Simulation summary

Ba4BiTeO (space group #63) by SOGGA11 => density of states within about 0.4 eV of the Fermi level 0.686 states/eV per atom
In2Sn2O7 (space group #12) by DD-r2SCANH => calculated band gap 3.9 eV
NbMo6 (0001) (space group #166), 12.7 Å thick by DFT-LDA (remark: doubtful: it includes the strain energy of another functional's geometry) => surface energy 3.8 J/m²
Hf2TaC2N (space group P3m1), neutral N-on-C antisite (next to 3 Hf and 3 Ta), 54-atom cell by DFT (r2SCAN) => mean outward shift of the defect site's first shell of neighbours 0.052 Å, largest shift of a host atom 0.092 Å